DFT results

- OH-terminated amorphous SiO2 (4.1 OH nm⁻²), band of the bend of OH bonded to Si (mixed with the Si-O stretch of OH bonded to Si; the lower in wavenumber of 2 such; 3 modes per cell) at the reacting site after the step O-H* + HfCl4 → O-HfCl3* + HCl, cell area 1.5 nm²: r2SCAN+rVV10 (remark: such values missed their lab check in r2SCAN+rVV10; one small patch, and a learned potential made the glass; the product may have lower forms) harmonic wavenumber (intensity-weighted mean) 882 cm-1